crystal	symmetry	functional	enthalpy of formation [eV atom⁻¹]
LiScPtSn	F-43m	PET-OMAD-S (machine-learned potential)	-0.95